With r2SCAN+rVV10, we obtain for NaMo3Se3 (P63/m) a crystal density of 6.28 g cm⁻³, a formation energy ΔE_cp relative to the most competing phases of -28 meV per atom and a cohesive energy E_c of 4.61 eV atom⁻¹.